DFT results

formula, functional, remark, "log10 of the rate constant in cm³ molecule⁻¹ s⁻¹ (100 °C, high-pressure limit)", "log10 of the rate constant in cm³ molecule⁻¹ s⁻¹ (200 °C, high-pressure limit)", "log10 of the rate constant in cm³ molecule⁻¹ s⁻¹ (300 °C, high-pressure limit)", "log10 of the rate constant in cm³ molecule⁻¹ s⁻¹ (400 °C, high-pressure limit)"
protolytic ligand substitution of Ti(CH3)Cl3(g) with CH3CH(CH3)OH(g) that produces Ti(CH3CH(CH3)O)(CH3)Cl2(g) and releases HCl(g), transition-state theory with Eckart tunneling on PW6B95-D3(BJ)//ωB97X-D3(BJ), the same calculation in ωB97M-V missed its lab check on rates, -17.2, -16.9, -16.6, -16.5